a ZnMg5O6(10-10) slab (P31m, no. 157) (thickness t = 5.0 Å) was studied in MACE-MPA-0+D3(BJ) (machine-learned potential), where its surface energy γ equals 1.7 J m-2. Within BLYP, an AuSrSi3(100) slab (I4mm, no. 107) (thickness t = 8.8 Å) (remark: doubtful: it includes the strain energy of another functional's geometry) is found to have a surface energy γ of 0.3 J m-2. Within PET-OMat-S (machine-learned potential), a Heusler SnMnNi2(110) slab (thickness t = 4.3 Å) is found to have a surface energy γ of 1.2 J m-2. a scheelite-type MoSrO4(001) slab (I4_1/a, no. 88) (thickness t = 6.1 Å) was studied in PET-OMat-S (machine-learned potential), where its surface energy γ equals 0.4 J m-2. Within PBE, an ordered Ta0.5Nb0.5C(11-20) slab (P-6m2, no. 187) (thickness t = 5.5 Å) (remark: doubtful: it includes the strain energy of another functional's geometry) is found to have a surface energy γ of 2.2 J m-2. Within PBE, the (10-10) surface of NaLi2H3 (P-3m1) (13.1 Å film) (remark: doubtful: it includes the strain energy of another functional's geometry) is found to have a surface energy γ of 0.6 J m-2. a TiSi(010) slab (Cmmm, no. 65) (thickness t = 12.3 Å) was studied in r2SCAN, where its surface energy γ equals 1.2 J m-2. The (11-20) surface of Pb2SSe (R-3m) (8.5 Å film) was studied in SevenNet-l3i5 (machine-learned potential), where its surface energy γ equals 0.2 J m-2. a Mo2TiSi6(001) slab (C222, no. 21) (thickness t = 19.4 Å) was studied in PET-MAD-S 1.6 (machine-learned potential), where its surface energy γ equals 2.0 J m-2. Within PBEsol, a TiHf2N3(001) slab (Immm, no. 71) (thickness t = 14.0 Å) is found to have a surface energy γ of 3.1 J m-2. Within PET-OMAD-S (machine-learned potential), an ordered Cd0.2Zn0.8S(100) slab (I-4m2, no. 119) (thickness t = 5.9 Å) is found to have a surface energy γ of 0.5 J m-2. Within MACE-MPA-0 (machine-learned potential), the (010) surface of Ta2O5 (Pmmn) (19.5 Å film) is found to have a surface energy γ of 0.7 J m-2. a CoIrSi2(100) slab (P2_1, no. 4) (thickness t = 4.6 Å) was studied in vdW-DF (remark: doubtful: it includes the strain energy of another functional's geometry), where its surface energy γ equals 1.4 J m-2. a RuWO4(010) slab (Cmmm, no. 65) (thickness t = 6.8 Å) was studied in vdW-DF-C09 (remark: doubtful: it includes the strain energy of another functional's geometry), where its surface energy γ equals 1.5 J m-2. The (001) surface of Na2CdSnS4 (I-42m) (16.4 Å film) was studied in PBE (remark: doubtful: it includes the strain energy of another functional's geometry), where its surface energy γ equals 0.7 J m-2. Within SCAN, an AlGa2P3(100) slab (Imm2, no. 44) (thickness t = 5.8 Å) (remark: doubtful: it includes the strain energy of another functional's geometry) is found to have a surface energy γ of 1.0 J m-2.